| Crystal | Space group | System | Method | Remark | Result |
|---|---|---|---|---|---|
| zinc(II) oxide (ZnO) | - | interstitial Fe, charge +3, 5 unpaired electrons, no free-carrier scattering, 1e20 defects/cm³, averaged over directions | PBEsol (partly with r2SCAN force constants) + T-matrix and Boltzmann transport | the same calculation in r2SCAN missed its lab check on dopants that give free carriers; the defect's scattering is probably a little low; leaves out scattering by the defect's spin or reorientation | lattice contribution to the thermal conductivity at 200 K 28.9 W/m-K; lattice contribution to the thermal conductivity at 400 K 16.9 W/m-K; lattice contribution to the thermal conductivity at 600 K 11.9 W/m-K |
| wurtzite AlN | P63mc | Os on Al's site, net spin 1 μB at charge +2 and 0 μB at charge +1 | HSE | the carrier changes its orbital on the way; such barriers missed their lab check, and real ones can be far lower | activation barrier for capture of a hole at charge +1, Marcus model 0.18 eV |
| NiI2 surface species on a NiAl(100) slab with aluminum termination | - | - | detailed balance with unit sticking on rev-vdW-DF2 | this method missed its lab check on binding energies | log10(k_des/s⁻¹) at 200 °C -40.4; log10(k_des/s⁻¹) at 300 °C -30.3; log10(k_des/s⁻¹) at 400 °C -23.3 |
| pristine Ta(110) | - | surface Ta atom (bonded to H and 10 Ta; level with the adsorbate-free surface's top heavy atom) beside reacted Ru(EtCp)2 (split into C14H17Ru (on Ta) and H (on Ta)), coverage 0.81 per nm² | r2SCAN+rVV10 | other products may be lower | bonded Ta–H distance 2.02 angstrom; minimum bond distance r_min(Ta–Ta) 2.78 angstrom; largest bond length d(Ta–Ta) 3.31 angstrom |